DFT results

Task: estimate the PBE result for Zn4TeSe3 in P-43m.
Answer: formation energy referenced to the F-43m phases of ZnSe and ZnTe 17.86 meV/atom